compound	symmetry	system	method	remark	isotropic ⁴⁵Sc hyperfine coupling a [MHz]	axial ⁴⁵Sc hyperfine coupling b (A∥ = a + 2b) [MHz]
ordered Hf0.5Zr0.5O2	Pc	carbon–scandium complex (C_O–Sc_Hf), polar orthorhombic phase, Hf and Zr in alternate (001) planes, charge 0, spin 1/2, on the O site with 2 Hf and 1 Zr at a mean 2.11 Å, about C1 symmetry, nucleus: Sc with 6 O at 2.03 to 2.28 Å and 1 C at 2.26 Å, part of the defect, 2.26 Å from the atom with the most spin	HSE06 hybrid DFT	transition-metal guests' couplings missed their lab check; this charge is never the stable one	-8.60	3.02